First-principles data

[evGW0@r2SCAN] rutile SnO2 (P4_2/mnm): theoretical largest gap near EF = 3.243 eV, theoretical HOMO-LUMO gap = 3.243 eV; vs measured: band gap 3.7 eV (n-type)
[r2SCAN+SOC] Al2 Ga1 N2 P1 (P3m1), neutral N vacancy (VN) (next to 1 Al and 3 Ga), 24-atom cell, from the pure elements: formation energy E_f = 3.1 eV
[DFT (PBEsol)] ordered Ga0.5Al0.5N (Cm), neutral N vacancy (VN) (site 2 of 6), 36-atom cell (remark: doubtful: the moment doesn't fit the electron count, so bands are partly filled on this k-mesh): net spin magnetisation per cell = 0.615 Bohr magnetons, maximum local spin moment = 0.079 Bohr magnetons
[DFT (r2SCAN)] Ag4Cu5 (P-1), (001) surface, 17.5 Å film: surface formation energy = 1.2 J m-2
[r2SCAN+D3(BJ)-ATM] orthorhombic ZnGeN2 (Pna2_1), Cu dopant on a Zn site (CuZn), 1 in 8: net spin magnetisation per cell = 1 Bohr magnetons, maximum local spin moment = 0.559 Bohr magnetons
[DFT (PBEsol)] As2 Hf1 S2 Zr1 (Imm2): volume = 18 Å³/atom
[hybrid DFT (HSE06)] As3 Ga2 In2 P1 (C2), C dopant on a P site (CP), 1 in 4: theoretical largest gap near EF = 0.889 eV, theoretical HOMO-LUMO gap = 0.000 eV
[DFT (r2SCAN)] Al4 Pt4 Sr3 (I-42m), neutral Al on the Pt site (AlPt), 33-atom cell: DOS within ~0.4 eV of EF = 0.407 states/eV per atom
[DFT (PBEsol)] Fe2 Mn5 (001) surface (C2/c), 6.2 Å film (remark: doubtful): DOS within ~0.2 eV of EF = 1.302 states/eV per atom, near-EF spin polarization = 0.04 %, maximum local spin moment = 2.994 Bohr magnetons
[BEEF-vdW] Au1 Pt2 Sn4 (10-11) surface (R-3m), 11.3 Å film (remark: doubtful: it includes the strain energy of another functional's geometry): surface formation energy = 0.6 J m-2
[DFT (r2SCAN)] Al2 Ga1 In1 P4 (R3m), neutral P vacancy (VP) (next to 1 Al and 3 In), 32-atom cell (remark: doubtful: the moment doesn't fit the electron count, so bands are partly filled on this k-mesh): theoretical largest gap near EF = 0.565 eV, theoretical HOMO-LUMO gap = 0.000 eV
[DFT (r2SCAN)] Fe2 Ni1 W1 (P4/mmm): DOS within ~0.4 eV of EF = 0.650 states/eV per atom, near-EF spin polarization = -8.61 %, maximum local spin moment = 1.722 Bohr magnetons
[DFT (r2SCAN)] BaRh2Zn (R3m), neutral H interstitial, 32-atom cell: DOS within ~0.4 eV of EF = 0.742 states/eV per atom
[hybrid DFT (HSE06)] Ga2 Ge2 O7 (010) surface (C2/m), 12.8 Å film: ionisation energy = 9.0 eV
[rVV10] Cd1 I1 Sb1 (P2_1/m), 2D sheet, 1 layer: electron affinity (EA) = 4.9 eV
[rSCAN] Ta2VO6 (C2/m): magnetic moment = 0.3 Bohr magnetons per atom
[DFT (PBEsol)] YScCS (R3m), (11-20) surface, 7.1 Å film: electron affinity (EA) = 2.9 eV
[HISS] Pd3 Ta1 (100) surface (Pmmn), 11.3 Å film: DOS within ~0.2 eV of EF = 0.393 states/eV per atom
[DFT (PBEsol)] Co6ZrSi4 (P-6m2), neutral Co vacancy (12-fold site), 33-atom cell: DOS within ~0.4 eV of EF = 0.669 states/eV per atom
[PET-OMat-S (machine-learned potential)] Nb5WMn4 (P4/mmm), (101) surface, 9.0 Å film: surface formation energy = 2.8 J m-2
[hybrid DFT (HSE06)] Ga1 In6 Sb7 (P1), neutral Sb on the In site (SbIn) (site 5 of 6), 28-atom cell, from the pure elements (remark: doubtful: it includes the strain energy of another functional's geometry): formation energy E_f = 2.0 eV
[DFT (PBEsol)] Cu1 In1 Mg2 S4 (I-42m): E_f = -1.0 eV/atom
[optPBE-vdW] Ba1 Ca2 Mg1 (110) surface (P4mm), 8.7 Å film: WF = 2.8 eV
[r2SCAN+rVV10] Bi2 Ge1 Te4 (R-3m), Hg dopant on a Bi site (HgBi), 12.5% Hg: a-axis length = 4.318 Å, cell length c = 41.79 Å, average distance from the dopant site to its 6 nearest neighbors = 3.340 Å, change in average atomic volume = -1.137 %